crystal & space group & method & result \\
\hline
Cs$_2$NbAtBr$_5$ & #42 & r2SCAN+rVV10 & c-axis hole mass m$_h$,c 8.4 m₀; b-axis hole effective mass 8.4 m₀; effective hole mass parallel to a 46 m₀ \\
Pt$_2$Sb & #12 & r2SCAN & platinum 5d density of states at the Fermi energy per eV per platinum atom 0.40; antimony 5s density of states at the Fermi energy per eV per antimony atom 0.11; antimony 5p density of states at the Fermi energy per eV per antimony atom 0.33 \\
Cs2Au2Se3 & C2/c & r2SCAN+rVV10 & conduction-band effective mass 11° off the bc-plane normal 0.43 m₀; effective electron mass at 11° to the c direction 1.5 m₀; m$_e$* along b 19 m₀ \\
Ni3Ir & I4/mmm & r2SCAN & DOS(E$_F$) (with SOC) 1.16 per eV per atom; cohesive energy with SOC 5.02 eV per atom \\